First-principles data

SG4 run on anti-ThCr2Si2-type BiLa2O2 finished: N(E) within ~0.4 eV of EF = 0.171 states/eV per atom
r²SCAN+rVV10 run on TiNb2Se6 [#12] finished: enthalpy of formation = -1.07 eV/atom